DFT results

Task: estimate the HSE06 at r²SCAN's lattice result for interstitial B in zinc-blende SiGe (F-43m) (an ordered alloy, charge +1, C3v symmetry, local vibrational mode: the 2nd highest of 3 found about its light atoms, mostly of atoms other than the defect's B, in a phonon gap) (remark: its lab check passed, but had no case like this; the structure may be metastable in r2SCAN; further local modes may be missing).
Answer: ω_harm (64-site cell, 1 k-point) 282 cm⁻¹

Task: estimate the HSE06 at r²SCAN's lattice result for a nearest-neighbor C_O–C_O pair in sapphire (aluminium oxide) (charge -1, C1 symmetry, local vibrational mode: the highest of 2) (remark: its lab check passed, but had no case like this).
Answer: harmonic frequency 987 cm⁻¹

Task: estimate the PBEsol at r²SCAN's lattice result for a nearest-neighbor H_i–Ta_Hf pair in ordered Hf0.5Zr0.5O2 (Pc, no. 7) (polar orthorhombic phase, Hf and Zr in alternate (001) planes, charge -2, C1 symmetry, local vibrational mode: the 3rd highest of 3).
Answer: harmonic frequency 806 cm⁻¹

Task: estimate the r2SCAN meta-GGA result for a nearest-neighbor Si_Y–Al_Y pair in C-type yttrium(III) oxide (charge -1, C1 symmetry, local vibrational mode: the 5th highest of 5 found about its light atoms, mostly of atoms other than the defect's Si and Al) (remark: its lab check passed, but had no case like this; the structure may be metastable in r2SCAN; may lie within the host's longitudinal optical band).
Answer: harmonic frequency 630 cm⁻¹

Task: estimate the DFT (PBEsol) result for the band of the bend of SiH bonded to Ge and two Si (2 modes per cell) at the reacting site after the step SiH4(g) → SiH3* + H* (at the two atoms of one dimer (bare Si and bare Ge)) on Si(001)-2×1 with all other surface sites capped by H (2.4 nm² cell) (remark: the product may have lower forms).
Answer: intensity-weighted average harmonic wavenumber 585 cm⁻¹

Task: estimate the PBEsol at r²SCAN's lattice result for C on Si's site next to C on Si's site in alpha-quartz SiO2 (P3221) (charge +1, C1 symmetry, local vibrational mode: the 2nd highest of 5) (remark: its lab check passed, but had no case like this).
Answer: harmonic frequency 1538 cm⁻¹

Q: What does r²SCAN+rVV10 give for the band of the bend of NH bonded to three Ti (mixed with the skeletal bend at NH bonded to three Ti; the 3rd highest in wavenumber of 3 such; 17 modes per cell) on TiN(111), with a full layer of NH in the places of the next N (0.9 nm² cell) (remark: such values missed their lab check in r2SCAN+rVV10; an idealized termination)?
A: The intensity-weighted average harmonic wavenumber is 497 cm⁻¹ and the harmonic wavenumber ν̃ of the deuterated analogue (D instead of H) is 353 cm⁻¹.

Task: estimate the rev-vdW-DF2 result for the band of the Si-N stretch of NH2 bonded to Hf and Si (mixed with the motion of the slab's own bonds; 4 modes per cell) at the reacting site after the step N-H* + Hf(OMe)4 → N-Hf(OMe)3* + MeOH on (0001) surface of β-Si3N4 bearing 6.0 NH2 and 6.0 NH per square nanometer (1.5 nm² cell) (remark: such values missed their lab check in r2SCAN+rVV10; the product may have lower forms).
Answer: intensity-weighted average harmonic wavenumber 798 cm⁻¹

Q: What does HSE06 at r²SCAN's lattice give for a nearest-neighbor H_i–Sc_Hf pair in monoclinic hafnium dioxide (P2_1/c, no. 14) (charge 0, C1 symmetry, local vibrational mode: the 2nd highest of 3, a bend or wag of H across its bond to O)?
A: The harmonic frequency is 1003 cm⁻¹.

Q: What does ωB97X-D3(BJ) give for gaseous TaO2I (name: iododioxotantalum)?
A: The harmonic normal-mode frequency no. 1 of 6 counted from the lowest is 121 cm⁻¹, the harmonic normal-mode frequency no. 2 of 6 counted from the lowest is 146 cm⁻¹, the harmonic normal-mode frequency no. 3 of 6 counted from the lowest is 220 cm⁻¹, the harmonic normal-mode frequency no. 4 of 6 counted from the lowest is 346 cm⁻¹, the harmonic normal-mode frequency no. 5 of 6 counted from the lowest is 969 cm⁻¹ and the harmonic normal-mode frequency no. 6 of 6 counted from the lowest is 1032 cm⁻¹.

Q: What does r²SCAN+rVV10 give for the band of the Si-H stretch of SiH3 bonded to Si (the higher in wavenumber of 2 such; one mode per cell) at the reacting site after the step Si2H6(g) → Si2H5* + H* (at the two atoms of one dimer (bare Si and bare Si)) on clean Si0.25Ge0.75(001)-2×1 (2.5 nm² cell) (remark: the product may have lower forms)?
A: The harmonic vibrational frequency is 2205 cm⁻¹, the Morse estimate of the anharmonic vibrational wave number is 2127 cm⁻¹ and the harmonic wavenumber ν̃ of the deuterated analogue (D instead of H) is 1577 cm⁻¹.

Task: estimate the rev-vdW-DF2 result for the band of the rock of PH2 bonded to Ge (one mode per cell) at the reacting site after the step PH3(g) → PH2* + H* (at two bonded surface atoms (bare Ge and bare Ge)) on H-terminated Ge(110) (apart from the reaction site) (1.4 nm² cell) (remark: the product may have lower forms).
Answer: harmonic vibrational frequency 642 cm⁻¹

Q: What does PBEsol at r²SCAN's lattice give for a nearest-neighbor H_i–H_i pair in α-gallium mononitride (charge 0, C3v symmetry, local vibrational mode: the highest of 3, mainly a stretch of H-H)?
A: The harmonic frequency is 4127 cm⁻¹.

Q: What does RPBE at r²SCAN's lattice give for the point defect H_i in wurtzite aluminium nitride (P6_3mc, no. 186) (charge -1, C3v symmetry, local vibrational mode: the highest of 2, 2-fold degenerate)?
A: The harmonic frequency is 1661 cm⁻¹.

Task: estimate the PBEsol at r²SCAN's lattice result for the point defect F_O in zircon-type hafnium(IV) silicate (charge +1, Cs symmetry, local vibrational mode: the only one, mainly a stretch of Si-F, in a phonon gap) (remark: its lab check passed, but had no case like this; may lie within the host's longitudinal optical band).
Answer: harmonic frequency 682 cm⁻¹

Q: What does DFT (PBEsol) give for the band of the Si-O stretch of O bonded to Si and two Zn (one mode per cell) at the reacting site after the step O-H* + SiMe3(NMe2) → O-SiMe3* + HNMe2 on hydroxylated wz-ZnO(0001) with 5.6 OH per nm² in bridging positions (1.1 nm² cell) (remark: such values missed their lab check in r2SCAN+rVV10; the slab has an unscreened polarization field; the product may have lower forms)?
A: The harmonic vibrational frequency is 911 cm⁻¹.

Q: What does ωB97X-D3(BJ) give for gaseous IrI(CO)⁺ (doublet, cation of: carbonyliodoiridium)?
A: The harmonic normal-mode frequency no. 1 of 6 counted from the lowest is 91 cm⁻¹, the harmonic normal-mode frequency no. 2 of 6 counted from the lowest is 264 cm⁻¹, the harmonic normal-mode frequency no. 3 of 6 counted from the lowest is 437 cm⁻¹, the harmonic normal-mode frequency no. 4 of 6 counted from the lowest is 471 cm⁻¹, the harmonic normal-mode frequency no. 5 of 6 counted from the lowest is 550 cm⁻¹ and the harmonic normal-mode frequency no. 6 of 6 counted from the lowest is 2248 cm⁻¹.

Q: What does r2SCAN meta-GGA give for a nearest-neighbor H_i–V_B pair in h-boron nitride (P6_3/mmc, no. 194) (at the measured lattice, charge -1, C2v symmetry, local vibrational mode: the only one, mainly a stretch of N-H)?
A: The harmonic frequency is 3254 cm⁻¹, the harmonic vibrational frequency of the deuterated defect (H → D) is 2385 cm⁻¹ and the mode wavenumber in the harmonic approximation (one N 1.02 Å from the defect's H labelled as ¹⁵N rather than ¹⁴N) is 3247 cm⁻¹.

Task: estimate the r²SCAN+rVV10 result for the band of the skeletal bend at C bonded to two C and N (mixed with the skeletal bend at CH bonded to two C and Ru; the highest in wavenumber of 3 such; one mode per cell) at the reacting site after the step aniline → NHPh* + H* (aniline dissociates at a bond to H) on bare ruthenium (0001) substrate (1.0 nm² cell) (remark: such values missed their lab check in r2SCAN+rVV10; the product may have lower forms).
Answer: harmonic vibrational frequency 671 cm⁻¹

Q: What does rev-vdW-DF2 give for the band of the O-H stretch of hydrogen-bonded OH bonded to Si (one mode per cell) at the reacting site after the step O-H* + SiMe3(NMe2) → O-SiMe3* + HNMe2 on 4H-SiC(0001) slab with one OH adsorbed on every first-layer Si atom (1.0 nm² cell) (remark: an idealized termination; the product may have lower forms)?
A: The harmonic vibrational frequency is 3602 cm⁻¹.

Q: What does ωB97X-D3(BJ) give for gaseous GeHCl⁻ (doublet, anion of: chlorogermylene)?
A: The harmonic normal-mode frequency no. 1 of 3 counted from the lowest is 290 cm⁻¹, the harmonic normal-mode frequency no. 2 of 3 counted from the lowest is 668 cm⁻¹ and the harmonic normal-mode frequency no. 3 of 3 counted from the lowest is 1793 cm⁻¹.

Task: estimate the r2SCAN meta-GGA result for the point defect H_i in cubic aluminium arsenide (charge +1, Cs but nearly C3v symmetry, local vibrational mode: the 5th highest of 6, a bend or wag of H across its bonds to As and Al, in a phonon gap) (remark: its lab check passed, but had no case like this).
Answer: harmonic frequency 263 cm⁻¹